TiSeHBr (R3m), on the lattice of HfSeHBr / r²SCAN+D3(BJ) / single-crystal elastic constant C33 22.27 GPa / single-crystal elastic constant C44 8.84 GPa / Hill-averaged Poisson ratio 0.222
tetragonal Pd5Hf3 (P4/mmm) / BEEF-vdW / single-crystal elastic constant C33 238.6 GPa / single-crystal elastic constant C44 52.88 GPa / Hill-averaged Poisson ratio 0.347 / longitudinal wave velocity of the polycrystalline aggregate 4.191 km s⁻¹ / S-wave velocity of the polycrystalline material 2.031 km s⁻¹ / Debye temperature (elastic) 260.8 K
SrS3 (P-421m) / hybrid DFT (HSE06) / single-crystal elastic constant C33 69.65 GPa / single-crystal elastic constant C44 20.56 GPa / Hill-averaged Poisson ratio 0.248 / longitudinal wave velocity of the polycrystalline aggregate 4.610 km s⁻¹ / S-wave velocity of the polycrystalline material 2.669 km s⁻¹ / Debye temperature (elastic) 312.3 K
tetragonal In4B2Sb3As3 (P-4m2) / DFT-PBEsol / single-crystal elastic constant C33 89.03 GPa / single-crystal elastic constant C44 30.77 GPa / Hill-averaged Poisson ratio 0.324 / estimated Vickers hardness (empirical correlation) 3.685 GPa / longitudinal wave velocity of the polycrystalline aggregate 4.007 km s⁻¹ / S-wave velocity of the polycrystalline material 2.044 km s⁻¹
trigonal NaRbFrSb (P-3m1) / hybrid DFT (HSE06) / single-crystal elastic constant C33 8.06 GPa / single-crystal elastic constant C44 7.24 GPa / Hill-averaged Poisson ratio 0.228 / longitudinal wave velocity of the polycrystalline aggregate 2.091 km s⁻¹ / S-wave velocity of the polycrystalline material 1.241 km s⁻¹ / Debye temperature (elastic) 114.3 K
GaAsS4 (I-4) / DFT-PBEsol / single-crystal elastic constant C33 41.02 GPa / single-crystal elastic constant C44 23.84 GPa / Hill-averaged Poisson ratio 0.222 / longitudinal wave velocity of the polycrystalline aggregate 3.432 km s⁻¹ / S-wave velocity of the polycrystalline material 2.051 km s⁻¹ / Debye temperature (elastic) 236.8 K
tetragonal silicon diselenide (SiSe2) (I-42d) / DFT (LDA) / single-crystal elastic constant C33 44.03 GPa / single-crystal elastic constant C44 31.53 GPa / Hill-averaged Poisson ratio 0.250 / longitudinal wave velocity of the polycrystalline aggregate 3.369 km s⁻¹ / S-wave velocity of the polycrystalline material 1.944 km s⁻¹ / Debye temperature (elastic) 221.9 K
tetragonal Bi2Sr4O (I4mm) / DFT (r2SCAN) / single-crystal elastic constant C33 50.70 GPa / single-crystal elastic constant C44 24.54 GPa / Hill-averaged Poisson ratio 0.217 / longitudinal wave velocity of the polycrystalline aggregate 3.531 km s⁻¹ / S-wave velocity of the polycrystalline material 2.123 km s⁻¹ / Debye temperature (elastic) 220.7 K